First-principles data

Calculations on a (100) film of SrZn2Al2 (about 8 Å thick (on the ordered crystal's own axes), with Ga for the outermost Al) with GGA-PBEsol yield a computed E_gap of 0.00 eV.

With vdW-DF-C09, we obtain for Ni1 Pt1 W1(110) (I4mm) (5.8-Å-thick slab) a computed E_gap of 0.00 eV.

Calculations on the (110) surface of MgNbCo2 (P4/mmm) (6.4 Å film) with r²SCAN yield a computed E_gap of 0.00 eV.

With r²SCAN, we obtain for the (10-10) surface of BaAg2Al (P63/mmc) (4.0 Å film) a computed E_gap of 0.00 eV.

With HISS+SOC, we obtain for Al1 Co1 Cu1 Ta1 (F-43m) a computed E_gap of 0.38 eV.

Calculations on Ba2 La1 Rh1(101) (P4/nmm) (8.0-Å-thick slab) with HSE12s yield a computed E_gap of 0.00 eV.

Calculations on Ag2 Ge1 Mg1 Te4 (I-42m) with HSE yield a computed E_gap of 0.82 eV.

Calculations on C1 Hf1 Sb1 Zr1(11-20) (P-3m1) (8.5-Å-thick slab) with HSE12s yield a computed E_gap of 0.00 eV.

Calculations on Ge2 Sb1 Te4(110) (C2/m) (11.6-Å-thick slab) with DFT-LDA yield a computed E_gap of 0.00 eV.

Calculations on the (001) surface of InGa2AlSe6 (C2/c) (6.5 Å film) with r²SCAN yield a computed E_gap of 1.86 eV.

Calculations on the (001) surface of Au2CuSn4 (C2/m) (17.6 Å film) with HSE12 yield a computed E_gap of 0.00 eV.

With r²SCAN, we obtain for Rh5 Zn1(101) (P4/mmm) (10.5-Å-thick slab) a computed E_gap of 0.00 eV.

Calculations on La3 Ni1 Si3 (Imm2) with HSE yield a computed E_gap of 0.00 eV.

With HSE, we obtain for Ag2 Ge1 Hg1 S2 Se2(110) (Fmm2) (11.5-Å-thick slab) a computed E_gap of 1.64 eV.

Calculations on Al2 Sr1 Te4 (P4/nbm) with r2SCAN+rVV10 yield a computed E_gap of 1.87 eV.

Calculations on Cd2 O1 Rb2 Se2(010) (C2/m) (6.4-Å-thick slab) with r²SCAN yield a computed E_gap of 1.94 eV.

With HSE12, we obtain for Re1 Te2 (P-1) a computed E_gap of 1.00 eV.

In the lab, Al0.4Ga0.6Sb (alloy, F-43m) shows a band gap of 1.16 eV (300 K, cast ingot, p-type 8.6e17 to 2.8e18 cm-3, optical). With HISS, we obtain for the (100) surface of Ga3Al2Sb5 (C2) (9.7 Å film) a computed E_gap of 1.13 eV.

With r2SCAN+rVV10, we obtain for O2 Ti5(001) (C2/c) (13.4-Å-thick slab) a computed E_gap of 0.00 eV.

Calculations on Co2 Rh1(100) (P4/nmm) (6.5-Å-thick slab) with optPBE-vdW yield a computed E_gap of 0.00 eV.

With HSE, we obtain for Ir2 La1 Mg4(001) (P4_2/mnm) (10.0-Å-thick slab) a computed E_gap of 0.00 eV.

With vdW-DF-cx, we obtain for ordered Cd0.8Zn0.2S0.6Se0.4 (Cm) a computed E_gap of 0.94 eV.

With GGA-PBEsol, we obtain for a thin (101)-oriented layer of Cu2 V1 (~10 Å thick ({331} of the parent cubic lattice), outermost Cu replaced by Au) a computed E_gap of 0.00 eV.

Calculations on Bi1 La1 O4(001) (C2/c) (4.1-Å-thick slab) with BLYP yield a computed E_gap of 1.31 eV.

With HSE, we obtain for ordered Cd0.4Hg0.4Zn0.2Te (I-4m2) a computed E_gap of 0.81 eV.

With HSE, we obtain for the (10-10) surface of Y4Zn3Sn (R-3m) (5.8 Å film) a computed E_gap of 0.00 eV.

With GGA-PBEsol, we obtain for ordered Cd0.5Mg0.125Hg0.125Zn0.25Te (Imm2) a computed E_gap of 0.62 eV.

With HSEsol, we obtain for Ni1 Pt1 Sc2 Se7 (Imma) a computed E_gap of 0.00 eV.

With HSE, we obtain for Li1 Sc1 Te2 (Pnnm) a computed E_gap of 1.16 eV.

With r2SCAN+SOC, we obtain for Pt2Cu (Cmcm) a computed E_gap of 0.00 eV.

In experiments on bulk Au1 Sc1 (CsCl type, Pm-3m), the band gap is 0 eV (a metal, no gap). Calculations on Au1 Sc1(110) (Pm-3m) (4.7-Å-thick slab) with HSE yield a computed E_gap of 0.00 eV.

Calculations on Ag1 Cs2 F6 Sc1(110) (Fm-3m) (12.6-Å-thick slab) with GAM yield a computed E_gap of 3.31 eV.